Simulation summary

crystal	case	method	remark	result
Si(111), with one CH3 on each top Si atom	etch step (*Si)3Si(CH3) + H2O(g) → (*Si)3Si(OH) + CH4(g) (H2O replacing CH3), 1.15 nm² supercell	transition-state theory on HSE06-D3(BJ)//r2SCAN+rVV10	r2SCAN+rVV10 missed its lab check on barriers	log10 of the rate of crossing the barrier in s⁻¹ (from the gas at 1 Torr, per free site, 25 °C) -43.6; log10 of the rate of crossing the barrier in s⁻¹ (from the gas at 1 Torr, per free site, 250 °C) -24.0; log10 of the rate of crossing the barrier in s⁻¹ (from the gas at 1 Torr, per free site, 600 °C) -13.4
a-SiO₂ with a free-OH surface coverage of 1.4 groups/nm²	etch step (*O)SiF3 + HF(g) → *OH + SiF4(g) (HF breaking the last Si-O back bond; once the site has reacted with 2 HF), initial coordination shell of the reacting Si: 3 F at 1.56, 1.57 and 1.58 Å plus 1 O at 1.59 Å, scissile bond 1.59 Å, supercell area 1.45 nm²	transition-state theory on HSE06-D3(BJ)//r2SCAN+rVV10	r2SCAN+rVV10 missed its lab check on barriers; one patch of a glass that a learned potential made; one site of one small amorphous model; the surface is metastable, as it has a lower form	log10 of the rate of crossing the barrier in s⁻¹ (from the gas at 1 Torr, per free site, 25 °C) -9.7; log10 of the rate of crossing the barrier in s⁻¹ (from the gas at 1 Torr, per free site, 250 °C) -4.5; log10 of the rate of crossing the barrier in s⁻¹ (from the gas at 1 Torr, per free site, 600 °C) -1.6; log10 of the rate constant of crossing the barrier in s⁻¹ (from the adsorbed state, 25 °C) -5.5; log10 of the rate constant of crossing the barrier in s⁻¹ (from the adsorbed state, 250 °C) 2.5; log10 of the rate constant of crossing the barrier in s⁻¹ (from the adsorbed state, 600 °C) 6.8
Si₀.₅Ge₀.₅(001) 2×1 surface with spectator H adatoms away from the reaction site, its in-plane lattice fixed to that of Si (−2.0% strain)	reaction Si2H6(g) → SiH3* + SiH3* (dissociative adsorption; SiH3 goes to the Si atom and SiH3 to the Ge atom) at the two atoms of one dimer (bare Si and bare Ge), 2.36 nm² supercell	transition-state theory on rev-vdW-DF2//r2SCAN+rVV10	r2SCAN+rVV10 missed its lab check on barriers; one random arrangement of the alloy	log10 of the rate of crossing the barrier in s⁻¹ (from the gas at 1 Torr, per free site, 400 °C) -0.5; log10 of the rate of crossing the barrier in s⁻¹ (from the gas at 1 Torr, per free site, 600 °C) 0.1; log10 of the rate of crossing the barrier in s⁻¹ (from the gas at 1 Torr, per free site, 800 °C) 0.5; log10 of the rate of crossing the barrier in s⁻¹ (from the gas at 1 Torr, per free site, 1000 °C) 0.8; log10 of the rate constant of crossing the barrier in s⁻¹ (from the adsorbed state, 400 °C) 6.8; log10 of the rate constant of crossing the barrier in s⁻¹ (from the adsorbed state, 600 °C) 8.1
amorphous Si₃N₄ slab bearing 4.3 NH₂ and 4.3 NH per square nanometer of surface	etch step (*N)2Si(OH)2 + H2O(g) → (*N)Si(OH)3 + *NH (H2O breaking the Si-N back bond; once the site has reacted with 1 H2O), cleavage of the 1.75 Å bond of the Si initially coordinated by O at 1.63 and 1.66 Å and N at 1.75 and 1.79 Å, cell area 1.16 nm²	transition-state theory on RPBE//r2SCAN+rVV10	r2SCAN+rVV10 missed its lab check on barriers; its edge-sharing tetrahedra may be unusually reactive; one patch of a glass that a learned potential made; one site of one small amorphous model; the surface is metastable, as it has a lower form	log10 of the rate of crossing the barrier in s⁻¹ (from the gas at 1 Torr, per free site, 25 °C) -28.0; log10 of the rate of crossing the barrier in s⁻¹ (from the gas at 1 Torr, per free site, 250 °C) -15.5; log10 of the rate of crossing the barrier in s⁻¹ (from the gas at 1 Torr, per free site, 600 °C) -8.7